Q: What does LC-ωPBE-D3(BJ)/SMD//B3LYP-D4 give for the aqueous Si(OSiH<sub>3</sub>)<sub>2</sub>(OH)-OSiH<sub>3</sub> + H<sub>3</sub>PO<sub>4</sub> + H<sub>3</sub>O⁺ reaction (Si–O cleavage, SiO<sub>2</sub> cluster model) (associative reaction path, 1 M etchant as a preformed complex, 3 added explicit waters) (remark: this method missed its lab check)?
A: The effective activation Gibbs energy at 25 °C (maximum rise above the lowest preceding minimum, reactants included) is 64.8 kJ/mol and the base-10 logarithm of the per-bond Eyring rate in s⁻¹ at 25 °C and a pre-associated etchant concentration of 1 mol L⁻¹ is 1.4.

Q: What does r2SCAN meta-GGA give for Y replacing Rh at the coherent twin interface with (111) twin plane in Rh [#225] (remark: this method missed its lab check)?
A: The Δγ per 1% of sites (dilute random solution estimate) is -8.8 mJ/m².

Q: What does HSE06 ΔSCF on r2SCAN geometries give for an O atom (of a hydroxyl; neighbours Ga at 2.08 Å (which has 5 O), Zn at 2.11 Å (4 O), In at 2.19 Å (5 O); H at 0.973 Å; 0.97 Å from the defect) at an O vacancy holding two H (charge +2; as one H on metal and a hydroxyl; the missing O was bonded to 2 In and 1 Ga; nearest metals Ga at 1.8 Å, In at 2.1 Å, In at 3.0 Å, Ga at 3.7 Å and Ga at 3.7 Å) in amorphous InGaZnO4 (remark: a learned potential made the glass; without the cell's charged background, about 0.2 eV higher per unit of positive charge)?
A: The oxygen 1s core-level binding energy minus its mean value in the film without defects is 1.63 eV.

Task: estimate the PBE0-D3(BJ)/SMD//B3LYP-D4 result for the reaction H<sub>2</sub>SO<sub>4</sub> + Si(OH)<sub>3</sub>(OSi(OH)<sub>3</sub>) → Si(OH)<sub>3</sub>(OS(O)<sub>2</sub>(OH)) + Si(OH)<sub>4</sub> in aqueous solution (undissociated species, c = 1 mol/L, pure H2O as implicit solvent only) (remark: checked against only a few measurements).
Answer: free energy of reaction ΔG<sub>r</sub> (T = 25 °C) 14.5 kJ/mol

Task: estimate the DD-r2SCAN result for O on N's site in BN [F-43m] (net spin 1 μB at charge 0 and 0 μB at charge -1) (remark: one charge is never the lowest (negative U)).
Answer: mass-weighted lattice relaxation ΔQ between the 0 and -1 charge states 2.04 amu^½ Å and max. atomic displacement, 0/-1 0.54 angstrom

Task: estimate the RPBE//r2SCAN+rVV10 result for the etch step *TaCl3 + *Cl → TaCl4(g) (the Ta is an adatom, and takes Cl from the terrace) on Ta(110) with 3.3 Cl/nm² on the terrace (surface unit cell of 1.23 nm²) (remark: not checked against measurements; its electronic state is in doubt; the open-shell product is less sure).
Answer: desorption energy of the product molecule 1.95 eV

Task: estimate the r2SCAN meta-GGA result for an In atom (neighbours O at 2.01, 2.08, 2.27 and 2.28 Å; H at 1.87 Å; nearest metal Zn at 2.99 Å; 1.87 Å from the defect) at an O vacancy holding one H (charge +1; as H on metal; the missing O was bonded to 4 In; nearest metals In at 2.1 Å, In at 2.2 Å, In at 2.2 Å, In at 2.4 Å and Zn at 3.5 Å) in amorphous In-Zn mixed oxide with a molar In-to-Zn ratio of 1:1 (remark: such values missed their lab check, which had only other elements; a learned potential made the glass; the sign means little, as η is near 1).
Answer: ¹¹⁵In quadrupolar coupling constant C_Q -239 MHz and electric field gradient asymmetry parameter 0.92

Q: What does rev-vdW-DF2//r2SCAN+rVV10 give for HCl on NH<sub>2</sub>/NH-covered amorphous Si<sub>3</sub>N<sub>4</sub> (4.3 and 4.3 per nm², respectively) (coverage 0.86 per nm², reacted: split into Cl (unbound) and H (on N), 1 Cl-H bond opened) (remark: not checked against measurements; one small patch, and a learned potential made the glass; the surface is metastable, as it has a lower form; other products may be lower)?
A: The energy of reactive adsorption from the gas phase, negative for exothermic adsorption is -1.33 eV.

Task: estimate the harmonic transition-state theory on rev-vdW-DF2 result for Br atom transfer from adsorbed SiHBr<sub>3</sub> to the Si-terminated (112) surface of tetragonal WSi<sub>2</sub>, leaving SiHBr<sub>2</sub>* (remark: this method missed its lab check on barriers).
Answer: log10(k<sub>f</sub>/s⁻¹) at 200 °C 9.3, log10(k<sub>f</sub>/s⁻¹) at 300 °C 9.9, log10(k<sub>f</sub>/s⁻¹) at 400 °C 10.3, log10 of the reverse reaction rate per site in s⁻¹ at unit coverages and 300 °C -3.5 and common logarithm of the reaction probability per molecule striking the surface from the gas at 300 °C -2.9

Task: estimate the DFT (PBEsol) result for (La, Nb) co-doped monoclinic ZrO<sub>2</sub> (P21/c) with 3.12% La and 3.12% Nb on the cation sites (no applied stress, one SQS realization with cell contents Zr<sub>30</sub>LaNbO<sub>64</sub>) (remark: not checked against measurements).
Answer: average high-frequency dielectric constant ε<sub>∞</sub> 5.36

Q: What does DFT (PBEsol) give for atomic H_ads on the (111) face of Pt [#225] (unreconstructed vicinal (332), close-packed B-type steps (triangular microfacet), terrace width 12.8 Å, one H per 8.3 Å of step length, H at a step site bound to 1 step-edge and 2 step-foot Pt) (remark: not checked against measurements; on a coarse k-mesh; may be a saddle)?
A: The relative energy ΔE with respect to the preferred site at the step is 0.29 eV.

Q: What does HSE06+rVV10 on r2SCAN+rVV10 geometries give for one Zr atom on free-standing monolayer 1H-MoS2 with two neighbouring S vacancies in the upper face (where it lands from above, in a periodic sheet of 79 atoms)?
A: The highest occupied level relative to vacuum on the atom side is -5.85 eV and the E<sub>LUMO</sub> − E<sub>vac</sub> (atom side) is -4.39 eV.

Task: estimate the r2SCAN+rVV10 result for a gain peak (mostly the antisymmetric deformation of CH3 bonded to N; the 2nd highest in wavenumber of 3 such) in the infrared difference spectrum (after less before, reacting groups only, field normal to the surface, 20 cm-1 line width) of the step Hf(NEtMe)4 → Hf(NEtMe)3* + NEtMe* on clean silicon (100) surface with p(2×2) dimer buckling (1.2 nm² supercell) (remark: the product may have lower forms).
Answer: vibrational frequency in the harmonic approximation 1448 cm^-1

Q: What does DD-RSH-CAM give for a Ni interstitial defect (Ni<sub>i</sub>) in tetragonal BaTiO<sub>3</sub> (remark: the perfect host is probably unstable at 0 K; a lower state may be missing; a further charge may be stable; this method missed its lab check)?
A: The minimum stable charge q<sub>min</sub> is 0.00 e.

Q: What does r2SCAN-D4//ωB97X-D3(BJ) give for dissociative electron attachment to gas-phase PH<sub>2</sub>F yielding F⁻ and PH<sub>2</sub> (remark: not checked against measurements)?
A: The 0 K thermochemical threshold energy is 1.32 eV.

Q: What does B2GP-PLYP-D3(BJ)//ωB97X-D3(BJ) give for the gas-phase dissociation InMe2(OSiH3) → InMe(OSiH3) + CH3 (remark: not checked against measurements)?
A: The bond dissociation energy D_0 is 2.56 eV.

Task: estimate the CCSD(T)//PBE0-D3(BJ) result for the gas-phase reaction Si(CH3)3(OH) → Si(CH3)2(OH) + CH3 (remark: not checked against measurements).
Answer: ΔH<sub>rxn</sub> at 298 K 388.7 kJ/mol

Q: What does PBE0-D3(BJ)//ωB97X-D3(BJ) give for gaseous GaCl(OH2) (name: aquachlorogallium) (remark: not checked against measurements)?
A: The vertical ionisation energy (VIE) is 9.25 eV, the IE_ad is 8.55 eV, the adiabatic electron affinity (anion is a weakly bound complex of fragments) is 0.41 eV and the VDE of the anionic complex of weakly interacting fragments is 0.85 eV.

Q: What does scalar-relativistic ωB97M-V give for the Cr + As system (two neutral atoms in free space) (lowest unrestricted SCF solution located) (remark: unlike r2SCAN's)?
A: The 2M_S at R = 1.3 Å is 3.

Q: What does r2SCAN+rVV10 give for an Ag adatom on Ru(0001) (remark: the program warned about an electronic state)?
A: The minimum adatom–Ru distance in the ground-state adsorption geometry is 2.73 angstrom, the height above the topmost atom of the clean surface at the most stable adsorption site is 2.22 angstrom, the q<sub>Bader</sub> at the most stable adsorption site is 0.04 e, the magnitude of the Hirshfeld atomic spin population N↑ − N↓ of the adatom at the minimum-energy site is 0.00 μB and the E(hcp) − E(fcc) is -0.004 eV.

Task: estimate the rev-vdW-DF2 result for an adlayer of CH3 on Ni(111) (0.85 nm² cell) (remark: the surface itself rearranges; a forced packing, past saturation).
Answer: Φ at 11.8 adsorbates per nm² 4.28 eV and mean Bader partial charge summed over each adsorbate, at 11.8 adsorbates per square nanometer -0.26 e

Task: estimate the HSE06 hybrid DFT result for an O vacancy with added 2 F near the interface of amorphous HfO2 on amorphous In3GaZn2O8 (2.9 Å into the amorphous In3GaZn2O8 from interface 1) (remark: one site in one model; includes a wider rearrangement of the stack; a lower structure may be missing; not checked against measurements).
Answer: total binding energy with respect to 2 isolated F atoms (positive = stable), Fermi level at the a-In<sub>3</sub>GaZn<sub>2</sub>O<sub>8</sub> valence band edge 4.23 eV, energy released on binding 2 free F atoms, for E<sub>F</sub> at mid-gap of amorphous In<sub>3</sub>GaZn<sub>2</sub>O<sub>8</sub> 6.49 eV and energy required to remove 2 F as free atoms, with E<sub>F</sub> at the CBM of amorphous In<sub>3</sub>GaZn<sub>2</sub>O<sub>8</sub> 8.75 eV

Q: What does B2GP-PLYP-D3(BJ)//ωB97X-D3(BJ) give for the gas-phase dissociative electron attachment e⁻ + Ru(CO)4(PMe3) → Ru(CO)3(PMe3)⁻ + CO (remark: not checked against measurements)?
A: The 0 K thermochemical threshold energy is 0.25 eV.

Task: estimate the ωB97M-V//PBE0-D3(BJ) result for the gas-phase reaction RuCl4 → RuCl3 + Cl (remark: not checked against measurements; a ground state's spin is unsure).
Answer: bond-breaking enthalpy at 298 K 232.9 kJ/mol, ΔG<sub>r</sub> at 298 K and 1 bar 187 kJ/mol, ΔG<sub>r</sub> at 500 K and 1 bar 154 kJ/mol and ΔG<sub>r</sub> at 700 K and 1 bar 121 kJ/mol

Q: What does rev-vdW-DF2 give for Cu(cyclo[CH2CH2CHCHCH2CHCHCH])(hfac) adsorbed on Al-terminated θ-CuAl2(001) (hfac: hexafluoroacetylacetonate) (remark: a pose with a barely broken bond is lower; some starts fell apart, so it may be short-lived)?
A: The Cu-O bond length of the adsorbed species is 2.16 angstrom and the r<sub>max</sub>(C–F), adsorbate-internal bonds is 1.38 angstrom.

Task: estimate the r2SCAN meta-GGA result for an In atom (bonded to 5 O; 3.54 Å from the defect) at an O vacancy holding two H (charge +2; as one H on metal and a hydroxyl; the missing O was bonded to 1 In, 1 Ga and 2 Zn; nearest metals Zn at 1.8 Å, Zn at 2.0 Å, Ga at 2.2 Å, In at 2.9 Å and Zn at 3.3 Å) in amorphous In-Ga-Zn oxide (In:Ga:Zn = 2:1:2) (remark: such values missed their lab check, which had only other elements; a learned potential made the glass).
Answer: ¹¹⁵In quadrupolar coupling constant C_Q 178 MHz and electric field gradient asymmetry parameter 0.76

Task: estimate the r2SCAN meta-GGA result for (Mg, Zr)-codoped w-AlN with Mg on 12.5% and Zr on 12.5% of cation sites (cell and ions relaxed to zero stress, one Al<sub>36</sub>Mg<sub>6</sub>Zr<sub>6</sub>N<sub>48</sub> SQS cell, single ferroelectric domain) (remark: not checked against measurements).
Answer: piezoelectric tensor element e33 2.37 C m⁻², piezoelectric tensor element e31 -0.73 C m⁻², piezoelectric tensor element e15 -0.27 C m⁻² and effective piezoelectric stress coefficient e<sub>31</sub>,f of a clamped film -1.85 C m⁻²

Task: estimate the ωB97M-V//ωB97X-D3(BJ) result for the gas-phase fragmentation reaction [HOCO]⁺ → [OH]⁺ + CO (parent molecule: hydroxyformyl radical) (remark: not checked against measurements).
Answer: E<sub>diss</sub> at 0 K 6.03 eV

Q: What does r2SCAN with semicore states give for a Zn atom (bonded to 5 O at 1.96 to 2.35 Å) in amorphous In-Ga-Zn-O (In:Ga:Zn = 1:3:6) (pristine, quenched model 2) (remark: such values missed their lab check; a learned potential made the glass; the sign means little, as η is near 1)?
A: The ⁶⁷Zn quadrupole coupling constant (C_Q) is 18.2 MHz.

Q: What does r2SCAN+rVV10 give for the reaction Ta-O + H2 → Ta-H + H-O of one molecule with one Ta-O bond in non-crystalline Ta<sub>2</sub>O<sub>5</sub> (at one 1.98 Å bond selected for low transition-state and product energies, attacked Ta coordinated by 5 O, leaving O by 2 Ta, Ta–O–Ta angle 105°) (remark: this method missed its lab check on reaction energies; a learned potential made the glass; other bonds change too; the search is unsure in glasses with a metal; reducing the cations instead may be far more favourable; the attacked bond doesn't fully break)?
A: The net reaction energy E<sub>rxn</sub> (reference: molecule in vacuum and empty glass matrix, negative values favorable) is 0.17 eV.

Task: estimate the r2SCAN-D4//ωB97X-D3(BJ) result for the ligand-exchange pathway from GeH<sub>4</sub> + Zn(C<sub>2</sub>H<sub>5</sub>)<sub>2</sub> to GeH<sub>3</sub>CH<sub>2</sub>CH<sub>3</sub> + ZnH(C<sub>2</sub>H<sub>5</sub>) in the gas phase (remark: not checked against measurements).
Answer: enthalpy of activation at 298 K (singlet pathway, from separated reactants) 134.4 kJ/mol

Task: estimate the HSE06 hybrid DFT result for W incorporated on the Ce sublattice (WCe) in ceria (CeO<sub>2</sub>).
Answer: distance between W and its nearest neighbor O in the +2 charge state 1.81 angstrom, distance of the W atom from the lattice site, charge +2 0.03 angstrom, distance between W and its nearest neighbor O in the +1 charge state 1.80 angstrom and distance of the W atom from the lattice site, charge +1 0.06 angstrom